First-principles data

compound; system; functional; result
the product complex of the gas-phase protolysis Mo(CH2CHCH2)Cp(CO)2 + CH3CH(CH3)OH → Mo(CH3CH(CH3)O)Cp(CO)2 + CH3CHCH2; singlet; ωB97X-D3(BJ); "Mo-C distance (bond that the reaction breaks) 2.31 Å; Mo-C Mayer bond order (bond that the reaction breaks) 1.33; H-O distance (bond that the reaction breaks) 3.39 Å; H-O Mayer bond order (bond that the reaction breaks) 0.00; Mo-O distance (bond that the reaction forms) 2.03 Å; Mo-O Mayer bond order (bond that the reaction forms) 0.74"
transition state of the gas-phase protolysis MoCp2Cl2 + N2H4 → Mo(NH2NH)CpCl2 + CpH; triplet-state reaction, step 1 out of 2; ωB97X-D3(BJ); "Mo-C distance (bond that the reaction breaks) 2.71 Å; Mo-C Mayer bond order (bond that the reaction breaks) 0.60; H-N distance (bond that the reaction breaks) 1.04 Å; H-N Mayer bond order (bond that the reaction breaks) 0.83; Mo-N distance (bond that the reaction forms) 2.13 Å; Mo-N Mayer bond order (bond that the reaction forms) 1.10"